First-principles data

Compound  Space group  System  Functional  Result
perovskite YGaO3  Pnma, orthorhombic  oxygen vacancy, site 8d at 0.2 0.55 0.7  HSE  trap level E_t − E_v (+/2+) 3.50 eV; trap depth E_c − E_t (+/2+) 2.32 eV; trap level E_t − E_v (0/+) 3.64 eV; trap depth E_c − E_t (0/+) 2.17 eV; trap level E_t − E_v (2-/0) 5.35 eV; trap depth E_c − E_t (2-/0) 0.47 eV
monoclinic Ga2O3  -  sodium incorporated on the gallium sublattice, site 4i at 0.34 0 0.19  DD-RSH-CAM  trap level E_t − E_v (-/0) 1.53 eV; trap depth E_c − E_t (-/0) 4.20 eV; trap level E_t − E_v (2-/-) 2.87 eV; trap depth E_c − E_t (2-/-) 2.86 eV
Zr3SiO8  I-42m  interstitial O  r2SCAN with HSE06 band edges  trap level E_t − E_v (+/2+) 0.45 eV; trap depth E_c − E_t (+/2+) 5.20 eV; trap level E_t − E_v (0/+) 1.20 eV; trap depth E_c − E_t (0/+) 4.46 eV; trap level E_t − E_v (2-/0) 2.41 eV; trap depth E_c − E_t (2-/0) 3.25 eV
triclinic Rb4Th2(P2Se6)3  P-1, triclinic  thorium vacancy, site 2i at 0.19 0.78 0.28  DD-RSH-CAM  trap level E_t − E_v (0/+) 0.57 eV; trap depth E_c − E_t (0/+) 2.23 eV; trap level E_t − E_v (-/0) 1.34 eV; trap depth E_c − E_t (-/0) 1.47 eV; trap level E_t − E_v (2-/-) 1.38 eV; trap depth E_c − E_t (2-/-) 1.42 eV